Within r2SCAN+rVV10, a surface O atom (bonded to H and Si, and to Ga of the adsorbate; donating an H bond to O; 0.1 Å below the adsorbate-free surface's top heavy atom) beside the adsorbed product of the step O-GaCl2* + H → O-GaCl* + HCl (earlier: GaCl3 monomer binds at O-H and loses Cl as HCl) on low-cristobalite SiO2 (101) facet terminated by single silanols at 4.9/nm² (adsorbed at an areal density of 0.61/nm²) (remark: the product may have lower forms) is found to have a bond length O-H of 0.97 Å, a bond length O-Si of 1.68 Å, a bond length O-Ga (to the adsorbate) of 2.16 Å and a hydrogen-bond length from H to its acceptor (donated to O) of 2.29 Å.